r2SCAN meta-GGA gives monoclinic C₄H₄Li₂O₆ (space group Cc, No. 9) (remark: signs depend on the cell's orientation) a second-order nonlinear coefficient d11 of -1.45 pm/V, a second-order nonlinear coefficient d13 of -0.70 pm/V, a second-order nonlinear coefficient d33 of -0.47 pm/V, a second-order nonlinear coefficient d31 of -0.47 pm/V, a second-order nonlinear coefficient d12 of -0.22 pm/V and a second-order nonlinear coefficient d32 of 0.10 pm/V.
r2SCAN meta-GGA predicts that orthorhombic SrAu₂SnSe₄ (space group I222, No. 23) (remark: signs depend on the cell's orientation) has a second-order nonlinear coefficient d14 of -21.2 pm/V.
r2SCAN meta-GGA predicts that orthorhombic Zr₃O₃N₂ (space group Cmc2₁, No. 36) (remark: signs depend on the cell's orientation) has a second-order nonlinear coefficient d31 of -6.40 pm/V, a second-order nonlinear coefficient d33 of 5.79 pm/V and a second-order nonlinear coefficient d32 of 1.53 pm/V.
r2SCAN meta-GGA gives Cu3MgScSe4 (space group P-43m) (remark: signs depend on the cell's orientation) a second-order nonlinear coefficient d14 of -11.4 pm/V.
r2SCAN meta-GGA predicts that triclinic MgGa₂Te₃Se (space group P1, No. 1) (remark: signs depend on the cell's orientation) has a second-order nonlinear coefficient d14 of -57.8 pm/V, a second-order nonlinear coefficient d32 of -16.5 pm/V, a second-order nonlinear coefficient d31 of 14.1 pm/V, a second-order nonlinear coefficient d13 of -11.7 pm/V, a second-order nonlinear coefficient d22 of -8.47 pm/V and a second-order nonlinear coefficient d11 of -7.69 pm/V.
r2SCAN meta-GGA gives rhombohedral Mg₂ScNbO₆ (space group R3, No. 146) (remark: signs depend on the cell's orientation) a second-order nonlinear coefficient d33 of -9.92 pm/V, a second-order nonlinear coefficient d22 of 2.50 pm/V, a second-order nonlinear coefficient d11 of -0.88 pm/V and a second-order nonlinear coefficient d31 of -0.21 pm/V.
r2SCAN meta-GGA predicts that trigonal GaSiAsSe (space group P3m1, No. 156) (remark: signs depend on the cell's orientation) has a second-order nonlinear coefficient d33 of -6.74 pm/V, a second-order nonlinear coefficient d22 of 3.89 pm/V and a second-order nonlinear coefficient d31 of 3.27 pm/V.
r2SCAN meta-GGA predicts that monoclinic Cu₂ZnSiTe₂Se₂ (space group C2, No. 5) (remark: signs depend on the cell's orientation) has a second-order nonlinear coefficient d23 of -91.0 pm/V, a second-order nonlinear coefficient d14 of -68.4 pm/V, a second-order nonlinear coefficient d16 of 42.9 pm/V and a second-order nonlinear coefficient d22 of -37.8 pm/V.
r2SCAN meta-GGA gives tetragonal CuInSe₂ (space group I4̄2m, No. 121) (remark: signs depend on the cell's orientation) a second-order nonlinear coefficient d14 of -28.7 pm/V.
r2SCAN meta-GGA gives monoclinic YScO₂(O₂) (space group Cm, No. 8) (remark: signs depend on the cell's orientation) a second-order nonlinear coefficient d32 of 1.79 pm/V, a second-order nonlinear coefficient d12 of 1.67 pm/V, a second-order nonlinear coefficient d13 of 1.48 pm/V, a second-order nonlinear coefficient d11 of -1.27 pm/V, a second-order nonlinear coefficient d33 of -0.78 pm/V and a second-order nonlinear coefficient d31 of 0.22 pm/V.
r2SCAN meta-GGA predicts that orthorhombic Pb₃SnTe₄ (space group Pmn2₁, No. 31) (remark: signs depend on the cell's orientation) has a second-order nonlinear coefficient d33 of -419 pm/V, a second-order nonlinear coefficient d32 of 12.6 pm/V and a second-order nonlinear coefficient d31 of -2.37 pm/V.
r2SCAN meta-GGA gives huntite-type TmAl₃(BO₃)₄ (remark: signs depend on the cell's orientation) a second-order nonlinear coefficient d11 of -1.69 pm/V.
r2SCAN meta-GGA predicts that hexagonal NaSm₃SiS₇ (space group P6₃, No. 173) (remark: signs depend on the cell's orientation) has a second-order nonlinear coefficient d33 of 3.13 pm/V and a second-order nonlinear coefficient d31 of 0.68 pm/V.
r2SCAN meta-GGA predicts that cubic ZrW₂O₈ (space group P2₁3, No. 198) (remark: signs depend on the cell's orientation) has a second-order nonlinear coefficient d14 of -0.17 pm/V.
r2SCAN meta-GGA gives BaAu2SiSe3S (space group P1) (remark: signs depend on the cell's orientation) a second-order nonlinear coefficient d12 of 11.4 pm/V, a second-order nonlinear coefficient d13 of -9.73 pm/V, a second-order nonlinear coefficient d16 of 3.92 pm/V, a second-order nonlinear coefficient d32 of 3.79 pm/V, a second-order nonlinear coefficient d33 of -2.44 pm/V and a second-order nonlinear coefficient d23 of 1.57 pm/V.
r2SCAN meta-GGA gives ZnIn2Te3S (space group P1) (remark: signs depend on the cell's orientation) a second-order nonlinear coefficient d14 of 74.3 pm/V, a second-order nonlinear coefficient d12 of 13.1 pm/V, a second-order nonlinear coefficient d31 of -12.5 pm/V, a second-order nonlinear coefficient d32 of -10.1 pm/V, a second-order nonlinear coefficient d23 of 9.02 pm/V and a second-order nonlinear coefficient d11 of -8.06 pm/V.